First-principles data

formula; symmetry; theory; volume [A^3/atom]
Sn4S2SeTe; #47; DFT (PBEsol); 26.3
SnGe; #186; rSCAN; 28.7